DFT results

Q: What does HSE06 give for HP-Bi2O3 in P31c?
A: The calculated largest eigenvalue gap in the neighborhood of the Fermi level is 2.731 eV and the calculated energy gap between occupied and unoccupied states is 2.731 eV.
In experiments on Bi2O3 (phase not stated), the band gap is 2.8 eV (n-type).

Task: estimate the r²SCAN result for a V_{P}^{0} center (site 2 of 2) in ordered AlP0.6As0.4 in C2, #5 (30-atom simulation cell).
Answer: net spin magnetisation per cell 1 μ_B and maximum local spin moment 0.070 μ_B

Q: What does rev-vdW-DF2 give for the (100) surface of Ga4AlPSb4 in Imm2 (8.5 Å film)?
A: The calculated energy gap is 0.29 eV.

Task: estimate the r²SCAN result for a neutral Al-on-Zn antisite in Mg2Zn3Al in R-3m (24-atom cell).
Answer: near-Fermi-level density of states (DOS, window half-width ≈ 0.4 eV) 0.316 states/eV per atom

Q: What does HSE06 give for ordered PuAs0.75P0.25 in Pm-3m, #221?
A: The magnetization M is 2.49 μB/atom.

Task: estimate the PET-MAD-S 1.6 (machine-learned potential) result for the (010) surface of Ag2Cu7Al3 in Imm2 (11.1 Å film).
Answer: surface formation energy 1.85 J m-2

Q: What does PBEsol give for a (10-10)-oriented surface of baria in P63/mmc, #194 (thickness t = 3.9 Å)?
A: The IP is 3.05 eV.
As measured, BaO (Fm-3m) has an ionisation energy of 5 eV (photoemission threshold).

Q: What does rVV10 give for Au2MgF8 in C2/m, #12 (remark: doubtful)?
A: The electron effective mass is 1.18 m_0.

Q: What does PBEsol give for a (110)-oriented surface of silyl rubidium in P21/m, #11 (thickness t = 14.0 Å)?
A: The conduction band minimum below the vacuum level is 1.92 eV.

Task: estimate the PBEsol result for Ag2PdY3 in P4/mmm, #123.
Answer: near-Fermi-level density of states (DOS, window half-width ≈ 0.2 eV) 0.720 states/eV per atom, Voigt–Reuss–Hill shear modulus 30.71 GPa, isotropic Young's modulus in the Voigt–Reuss–Hill (VRH) scheme 82.00 GPa, second-order elastic constant C11 116.2 GPa, second-order elastic constant C12 69.03 GPa and second-order elastic constant C13 64.86 GPa

Q: What does PBEsol give for a slab cut parallel to the (110) plane of niobium(II) oxide (around 10 angstroms thick, outermost niobium swapped out for antimony)?
A: The avg. NN distance r_NN is 2.043 angstrom, the thickness d from the bottommost to the topmost atom is 9.492 angstrom and the separation between a replacement atom and the closest atom in the rest of the thin film is 2.430 angstrom.

Task: estimate the LDA result for substitutional vanadium on the Sn site in stannite copper cobalt tin selenide (1/4 substitution) (remark: doubtful: the moment doesn't fit the electron count, so bands are partly filled on this k-mesh).
Answer: net spin magnetisation per cell 0.699 μ_B and maximum local spin moment 1.483 μ_B

Task: estimate the r²SCAN result for an Ir_{Ge}^{0} center in IrCuGeS4 in Imma, #74 (28-atom simulation cell) (remark: doubtful: the moment doesn't fit the electron count, so bands are partly filled on this k-mesh).
Answer: calculated largest eigenvalue gap in the neighborhood of the Fermi level 0.896 eV and calculated energy gap between occupied and unoccupied states 0.000 eV

Task: estimate the HSE06 result for a Ba_{La} center in lanthanum pentaphosphide in P21/m, #11 (x_Ba = 16.7%) (remark: doubtful: the result may owe much to the strain of another method's geometry).
Answer: calculated largest eigenvalue gap in the neighborhood of the Fermi level 0.353 eV and calculated energy gap between occupied and unoccupied states 0.000 eV

Task: estimate the PBEsol result for a (100)-oriented surface of Ir2LaMg4 in P42/mnm, #136 (thickness t = 12.6 Å).
Answer: surface formation energy 1.37 J m-2

Task: estimate the HSE06+D3 result for GaAl5In2Te3SeS4 in Cm, #8.
Answer: calculated density 3.963 g cm⁻³, avg. NN distance r_NN 2.490 angstrom, unit-cell edge length a 34.38 angstrom, b 3.837 angstrom, c lattice constant 6.631 angstrom and conventional unit-cell parameter β 101.0 deg